DFT results

Within DFT (PBEsol), tetragonal Zn4SSe2Te [P-4m2] is found to have a directionally averaged hole effective mass (harmonic mean) of 0.236 m_0, a Hill shear modulus of 28.37 GPa, a Young's modulus (Voigt–Reuss–Hill average) of 74.03 GPa, a C11 of 110.2 GPa and a C12 of 30.26 GPa.

Within MACE-MPA-0 (machine-learned potential), orthorhombic NaYSTe [Cmmm] is found to have a θD from the mean sound velocity of 284.3 K.

Within DFT (PBEsol), LiNa2AgI4 [I-42m] is found to have a static εr of 5.0.

Within HSE06 hybrid DFT, tetragonal Mg2SeTe [I-42d] (under biaxial strain of -1.5% in the (100) plane) is found to have a calculated bandgap energy of 3.24 eV.

VTaP2 [P-3m1] was studied in PBEsol+DMFT, where its largest long-lived d-shell local moment in the paramagnetic state equals 0.298 μ_B, its maximum instantaneous local moment of a d shell equals 1.894 μ_B and its mass enhancement factor equals 1.254.

Within PBEsol on HSE06 bands+SOC, wurtzite BN (uniaxially strained by +2.4% along [11-20]) is found to have an electron mobility averaged over all directions at 300 K of 2190 cm2/V·s, an electron mobility parallel to the applied stress at 300 K of 1873 cm2/V·s, an average electron mobility perpendicular to the stress at 300 K of 2349 cm2/V·s, a μh (300 K, directional average) of 720.8 cm2/V·s, a 300 K mobility of holes in the loading direction of 492.3 cm2/V·s and an average hole mobility perpendicular to the stress at 300 K of 835.0 cm2/V·s. In experiments on BN (cubic, F-43m), the hole mobility is 500 cm²/(V s) (300 K, p-type, acceptor concentration 5e18 cm-3). In experiments on unstrained BN (cubic, F-43m), the electron mobility is 200 cm²/(V s) (300 K).

Within DFT-LDA, rock salt CaSe is found to have a mean atomic volume of 24.4 Å^3/atom.

Within SOGGA, orthorhombic Pd8CuCo [Cmmm] is found to have a net magnetic moment μ of 0.42 Bohr magnetons per atom.

orthorhombic Hg3MgSe2Te2 [Cmm2] was studied in DFT (PBEsol), where its formation energy from the elements equals -0.36 eV/atom.

tetragonal HgZnBe2S4 [P-42m] was studied in N12-SX (remark: without LO-TO splitting), where its ω_max(Γ) equals 558 cm⁻¹.

Within PBEsol+SOC, VPtS3Te [P3m1] (on the lattice of SnPtS3Te) is found to have an average DOS within approximately ±0.2 eV of the Fermi level of 0.453 states/eV per atom, a maximum local spin moment of 1.389 μ_B and a largest orbital moment magnitude on any atom of 0.022 μ_B.

rhombohedral SnMgBr6 [R-3] (under biaxial strain of +1.5% in the (0001) plane) was studied in r2SCAN meta-GGA (remark: without LO-TO splitting), where its ω_max(Γ) equals 218 cm⁻¹.